- Si (Fd-3m, no. 227), positive (interstitial-type) Frank partial with an O interstitial, Burgers vector 1/3⟨111⟩, line along ⟨110⟩, fault plane (111), core structure: 5/7 ring, with every atom fourfold, one defect per 15.4 Å of line: HSE06 on r2SCAN geometries (remark: the same calculation in r2SCAN missed its lab check) binding energy to the dislocation (positive = attractive) at a Fermi level 0.19 eV above the VBM 1.40 eV, binding energy to the dislocation (positive = attractive) at a Fermi level 0.8 eV above the VBM 1.40 eV